At the DFT-HSE06 level, a carbon–silicon divacancy (V_C–V_Si) in 4H-CSi (P63mc, No. 186) (Si on h and C on k, m = 2 μB at charge 0, m = 1 μB at charge -1, q = -1 in a metastable configuration) (remark: the spin is unsure; from an extrapolated curve; such barriers missed their lab check, and real ones can be far lower) shows a classical electron capture barrier at charge 0 from the configuration coordinate diagram of 0.42 eV.
At the DFT-HSE06 level, a C–H defect pair (C_O–H_i) in monoclinic HfO2 (4-fold Hf-coordinated O site, mean distance 2.20 Å, total magnetic moment 1 μB for q = -2 and 0 μB for q = -3) (remark: one charge is never the lowest (negative U); the pair isn't bound at some charges; such barriers missed their lab check, and real ones can be far lower) shows a classical electron capture barrier at charge -2 from the configuration coordinate diagram of 0.65 eV and a non-radiative electron-capture barrier by Marcus theory, starting from charge state -2 of 0.65 eV.
According to HISS, Os replacing Ga (Os_Ga) in GaInO4Zn (P2/m, No. 10) (ordered cations, spin moment of 2 μB in the +3 charge state and 1 μB in the +2 charge state) (remark: the carrier changes its orbital on the way; from an extrapolated curve; such barriers missed their lab check, and real ones can be far lower) has a classical electron capture barrier at charge +3 from the configuration coordinate diagram of 0.61 eV.
According to DFT-r2SCAN, Au in an interstitial position (Au_i) in Si-I (spin magnetic moments of 0 and 1 μB in charge states +1 and 0, respectively) (remark: one charge is never the lowest (negative U); one vibration describes it poorly; from an extrapolated curve; such barriers missed their lab check, and real ones can be far lower) has a classical electron capture barrier at charge +1 from the configuration coordinate diagram of 0.00 eV and a non-radiative electron-capture barrier by Marcus theory, starting from charge state +1 of 0.00 eV.
According to DFT-r2SCAN, a Sc–vacancy defect pair (Sc_Ga–V_N) in wurtzite GaN (net spin moment: 0 μB for charge +3, 1 μB for charge +2, metastable defect configuration for charge +3) (remark: the pair isn't bound at some charges; one charge would lose its carrier to a band; such barriers missed their lab check, and real ones can be far lower) has a classical electron capture barrier at charge +3 from the configuration coordinate diagram of 1.66 eV, a non-radiative electron-capture barrier by Marcus theory, starting from charge state +3 of 1.87 eV, a classical barrier to hole trapping by the defect in charge state +2, from configuration-coordinate curves of 0.41 eV and a Marcus-theory energy barrier to hole capture, initial charge +2 of 0.40 eV.
At the HISS level, H in an interstitial position (H_i) in ordered Hf0.5Zr0.5O2 (Pc, No. 7) (spin magnetic moments of 0 and 1 μB in charge states +1 and 0, respectively) (remark: one charge is never the lowest (negative U); from an extrapolated curve; such barriers missed their lab check, and real ones can be far lower) shows a classical electron capture barrier at charge +1 from the configuration coordinate diagram of 0.07 eV and a non-radiative electron-capture barrier by Marcus theory, starting from charge state +1 of 0.09 eV.
According to DFT-HSE06, antisite N on the Si sublattice (N_Si) in beta-N4Si3 (spin magnetic moments of 0 and 1 μB in charge states +1 and 0, respectively) (remark: the carrier changes its orbital on the way; such barriers missed their lab check, and real ones can be far lower) has a classical barrier to hole trapping by the defect in charge state 0, from configuration-coordinate curves of 0.01 eV.
According to DFT-r2SCAN, Re on Si's site in alpha-quartz SiO2 (P3221) (net spin 1 μB at charge +2 and 2 μB at charge +1) (remark: such barriers missed their lab check, and real ones can be far lower) has a classical barrier to hole trapping by the defect in charge state +1, from configuration-coordinate curves of 0.02 eV and a Marcus-theory energy barrier to hole capture, initial charge +1 of 0.02 eV.
According to DFT-HSE06, Cr replacing Ga (Cr_Ga) in monoclinic Ga2O3 (Ga sublattice position coordinated by 6 O atoms, mean separation 2.00 Å, total spin magnetization 1 μB (charge state +2), 2 μB (charge state +1), metastable state of the +2 defect) (remark: may be a broken-symmetry spin state; the carrier changes its orbital on the way; from an extrapolated curve; such barriers missed their lab check, and real ones can be far lower) has a classical electron capture barrier at charge +2 from the configuration coordinate diagram of 1.11 eV.